Computed values

According to PBE, wurtzite Si₀.₅Ge₀.₅ (+3.6% biaxial strain in the (0001) plane, other dimensions held) has a strain energy of 31.71 meV/atom and a half-trace of the in-plane stress tensor (compression negative) of 5.800 GPa.